First-principles data

CaLaCrTiO6(010) (space group Pc, monoclinic)
functional: PET-MAD, on structures that it relaxed and DFT didn't
remark: on (010), C next to Cr, H to O
MLIP energy of adjacent coadsorbed CH4 fragments (MLIP-relaxed structures): 0.36 eV